Formula	Space group	Case	Functional	Remark	Result
In7AlP7As	Pm, #6	neutral indium monovacancy (VIn) (site 4 of 7), 32-atom cell, from the pure elements	rSCAN	doubtful: it includes the strain energy of another functional's geometry	formation energy 4.44 eV
NiAgAl3	R3m	(11-20) surface, 8.5 Å film	DFT-PBEsol	-	work function 4.18 eV
NiSn(10-10) surface	P63/mmc, #194	13.6 Å film	DFT (LDA)	doubtful: it includes the strain energy of another functional's geometry	surface energy 1.37 J/m2
Ca2AsH(100) surface	P4/nmm, #129	4.4 Å film	DFT-PBEsol	-	surface energy 0.58 J/m2
PdAl	P213, #198	-	DFT-r2SCAN	-	volume 14.4 Å³/atom
V15Rh	Pm-3m, #221	neutral rhodium-on-vanadium antisite defect (Rh_V) (site 2 of 4), 32-atom cell	r2SCAN+SOC	-	density of states within about 0.4 eV of the Fermi level 1.232 states/eV per atom
Zn2Sn2PSb3	C2	In substituting for Sn, 1 in 8	DFT-r2SCAN	-	substitution energy -0.13 eV
In6As5Sb	P-1, #2	substitutional sulfur on the arsenic site (SAs) (site 2 of 3), 1 in 10	DFT-HSE06	doubtful: it includes the strain energy of another functional's geometry	substitution energy -1.04 eV
TiMo2RuN4	P-3m1	-	DFT-PBEsol	-	calculated band gap 0.00 eV
SnGeSi3	C2/m, #12	neutral silicon monovacancy (VSi) (next to 1 Ge and 3 Sn), 30-atom cell, from the pure elements	DFT-PBEsol	-	formation energy 0.98 eV
BaSnTi2O6	P4mm, #99	-	DFT-HSE06	doubtful: it relaxed to a cell whose proportions differ from the given one's by over 8%	calculated widest gap near the Fermi level 2.253 eV; calculated gap between filled and empty levels 2.253 eV
Y3Pd3Ag2	P63/mcm, #193	-	DFT-r2SCAN	without LO-TO splitting	highest zone-center phonon frequency 168 cm-1
Fr2Te3	Cc, #9	substitutional bismuth on the tellurium site (BiTe) (5-fold site), 1 in 18	DFT-HSE06	-	calculated widest gap near the Fermi level 0.596 eV
Ba2Cu2Cr2Te5S	Pm, #6	-	DFT-PBEsol	-	net magnetic moment 0.50 μB/atom
Pt2CuAl	P4/mmm, #123	substitutional indium on the platinum site (InPt), 1 in 16	DFT-PBEsol	-	density of states within about 0.4 eV of the Fermi level 0.241 states/eV per atom
Si	Ia-3	Nb substituting for Si, 1 in 64	rMS-RPBEl	doubtful: it includes the strain energy of another functional's geometry	substitution energy 2.03 eV
α-AgGaO2	-	substitutional chromium on the gallium site (CrGa), 25% Cr	DFT-PBEsol	-	net spin moment of the cell 3 μB
Fe5Co3(100) surface	I4/mmm, #139	9.9 Å film	MEAM (force field)	-	surface energy 2.43 J/m2
Hf3RhCo2	P4/mmm, #123	substitutional iron on the cobalt site (FeCo), 1 in 8	DFT-PBEsol	-	lattice constant a 3.140 Å; lattice constant c 9.546 Å; mean distance from the doped site to its 8 nearest neighbours 2.706 Å; change in volume per atom 0.058 %
PtPd3	I4/mmm, #139	-	DFT-HSE06	-	calculated band gap 0.00 eV
InGa2Al2P5	I-4m2, #119	substitutional selenium on the phosphorus site (SeP) (next to 2 Ga and 2 In), 20% Se	r2SCAN+D3(BJ)-ATM	-	calculated widest gap near the Fermi level 1.515 eV; calculated gap between filled and empty levels 0.000 eV
Sn3Si3N8	C2	neutral Sn vacancy (site 2 of 2), 28-atom cell	mBJ	-	net spin moment of the cell 4 μB; largest spin moment on one atom 0.604 μB
In2AlF6	C2/m, #12	-	DFT-HSE06	doubtful: it includes the strain energy of another functional's geometry	formation energy -2.78 eV/atom
NbW2Mo	Fm-3m	(110) surface, 6.7 Å film	DFT-HSE06	-	calculated band gap 0.00 eV
In3Al3PAs5	P1, #1	neutral indium monovacancy (VIn) (site 3 of 3), 36-atom cell	DFT-r2SCAN	-	mean outward shift of the defect site's first shell of neighbours -0.310 Å; largest shift of a host atom 0.477 Å
Sc2IrNi3	R-3m	La substituting for Sc, 1 in 8	HISS	-	density of states within about 0.4 eV of the Fermi level 0.527 states/eV per atom
In2HfSiO7	Cm, #8	-	DFT-r2SCAN	doubtful	hole mass (harmonic mean over directions) 2.757 m_e
Zr3Hf2TiGe2P	Amm2, #38	-	PET-OMAD-S (machine-learned potential)	-	transverse speed of sound in a polycrystal 2.903 km/s; elastic Debye temperature 364.9 K
Sn4HfZr3S12	Pm, #6	-	DFT-r2SCAN	-	hole mass (harmonic mean over directions) 0.691 m_e; energy of mixing from SnZrS3 and SnHfS3 in the Pnma structure 0.215 meV/atom
SnGeO4(001) surface	Pmmm, #47	9.8 Å film	DFT-HSE06	-	surface energy 1.13 J/m2
Rb5AgAs2	R-3m	-	DFT-r2SCAN	-	mean electron effective mass 0.21 m_e
Hf3Se2	I4/mmm, #139	2D sheet, 3 layers	optB86b-vdW	doubtful	work function 4.05 eV